Computed values

Hf3CuGa3 (space group C2/m)
functional: r2SCAN meta-GGA
lattice constant a: 9.971 Å
lattice constant b: 3.970 Å
lattice constant c: 13.03 Å
β of the conventional cell: 109.3 °

Sr3CaF8 (space group I4/mmm)
functional: r2SCAN meta-GGA
lattice constant a: 5.707 Å
lattice constant c: 11.40 Å

tetragonal Al$_{2}$AgNi (space group P4/mmm), Pt dopant on a Ni site, 1 in every 8 substituted
functional: r2SCAN meta-GGA
lattice constant a: 2.907 Å
lattice constant c: 6.677 Å
mean distance from the doped site to its 8 nearest neighbours: 2.562 Å
change in volume per atom: 1.387 %

trigonal Cu$_{7}$Pt$_{5}$ (space group P3m1), Ga dopant on a Pt site (site 2 of 5), doped with 20% gallium
functional: r2SCAN meta-GGA
lattice constant a: 2.693 Å
lattice constant c: 25.38 Å
mean distance from the doped site to its 12 nearest neighbours: 2.636 Å
change in volume per atom: -0.407 %

orthorhombic Pt$_{5}$Co$_{3}$ (space group Cmmm)
functional: r2SCAN meta-GGA
lattice constant a: 7.615 Å
lattice constant b: 7.708 Å
lattice constant c: 3.818 Å

Sc5Co4Pd (space group P4/mmm)
functional: r2SCAN meta-GGA
lattice constant a: 3.101 Å
lattice constant c: 16.08 Å
density: 6.089 g/cm³
mean distance to the nearest neighbour: 2.700 Å
shortest distance between two atoms: 2.679 Å

orthorhombic FeCsF$_{4}$ (space group Pbcm)
functional: DFT (PBEsol)
remark: not the ground state
lattice constant a: 6.451 Å
lattice constant b: 7.803 Å
lattice constant c: 7.883 Å

orthorhombic Y$_{2}$S$_{2}$Se (space group Immm), Cl dopant on a S site, 1 in every 14 substituted
functional: r2SCAN meta-GGA
lattice constant a: 4.026 Å
lattice constant b: 5.379 Å
lattice constant c: 12.74 Å
mean distance from the doped site to its 4 nearest neighbours: 2.872 Å
change in volume per atom: -0.272 %